Simulation summary

When Cl at the Σ19 (331)[1-10] symmetric tilt grain boundary in fcc Cu (substituting for Cu 0.9 Å from the boundary plane, one solute atom per 1.11 nm²) is calculated with DFT (r2SCAN) (remark: this method missed its lab check), the segregation energy from a substitutional site in bulk Cu (negative if bound) is -0.68 eV. When O at the Ir(111)/β-Si$_{3}$N$_{4}$(0001) coincidence interface (one solute per 1.60 nm² of interface, lattice-matched at 25:3 surface cells with a 30° twist, mismatch strain of 3.2% and 3.2% taken up by Si$_{3}$N$_{4}$) is calculated with DFT (PBEsol) (remark: the same calculation in r2SCAN missed its lab check; an idealized interface, with no sites tried inside the Si3N4), the Rice-Wang change in the work of separation per solute atom (negative if embrittling) (solute on the Ir fracture surface) is -0.20 eV. When a Cr$_{C}$ center in zinc-blende carborundum (μ$_{i}$ = μ$_{i}$(pure element) for every species) is calculated with hybrid DFT (HSE06) (remark: a hybrid suits this metal reservoir poorly; not checked against measurements), the formation energy with Fermi level in mid gap is 5.79 eV, the most stable charge with Fermi level in mid gap is 1 e, the formation energy with Fermi level at valence band top (charge +3) is 3.79 eV, the formation energy with Fermi level at valence band top (charge +2) is 4.05 eV, the formation energy with Fermi level at valence band top (charge +1) is 4.68 eV and the formation energy with Fermi level at valence band top (charge 0) is 6.86 eV. We ran optB88-vdW on rev-vdW-DF2 geometries on an ordered monolayer of the alkyne C6H10 (R-C≡CH → RCC* + ½ H2, R = butyl) on clean Mo(110) (remark: this kind of calculation missed its lab check) and found that its packing density with the lowest energy per molecule (out of 3.58, 4.09 and 4.77) is 3.58 molecules/nm². We ran r2SCAN+rVV10 on a free-standing HfO$_{2}$ slab (parent phase: polar orthorhombic Pca21, orientation: (111), cation layers: 5) (c as the polar axis, biaxial strain of -1.5%, OH⁻/H⁺ adsorbed on the positive/negative polar surfaces, 1 each per 44 Å²) (remark: not checked against measurements) and found that its spacing between cation layers 1 and 2 (counted from the polarization's positive face) is 2.982 Å, its spacing between cation layers 2 and 3 (counted from the polarization's positive face) is 2.969 Å, its spacing between cation layers 3 and 4 (counted from the polarization's positive face) is 2.980 Å and its spacing between cation layers 4 and 5 (counted from the polarization's positive face) is 2.966 Å. When an O atom (bonded to 1 In and 2 Ga; 2.92 Å from the defect) at interstitial H (charge +1; as a hydroxyl; nearest metals In at 2.7 Å, Ga at 2.7 Å, In at 2.7 Å, Ga at 2.8 Å and In at 2.9 Å) in amorphous In-Ga-O with In:Ga = 1:1 is calculated with DFT (r2SCAN) (remark: such values missed their lab check; a learned potential made the glass; includes a lasting rearrangement of the glass), the quadrupole coupling C_Q of ¹⁷O is 5.41 MHz and the field-gradient asymmetry η is 0.28. When CH$_{3}$NH* → CH$_{2}$NH* + H* on the Si-terminated TaSi$_{2}$(10$\bar{1}$2) surface is calculated with RPBE//rev-vdW-DF2 (remark: not checked against measurements; the surface itself rearranges), the reaction energy (each species adsorbed separately) is 0.63 eV. We ran HSE06+rVV10 on r2SCAN+rVV10 geometries on one Pd atom on free-standing monolayer h-BN with a four-atom hole (one N and its three neighbours) whose 6 rim atoms each carry one H (remark: the same calculation in r2SCAN+rVV10 missed its lab check) and found that its binding energy (at its deepest site, against the free atom, positive if bound) is 1.01 eV, its energy relative to the free atom (at the transition state for passing through) is -0.38 eV, its energy relative to an adatom on the pristine sheet (at its deepest site) is -0.02 eV and its energy relative to an adatom on the pristine sheet (at the transition state for passing through) is 0.61 eV.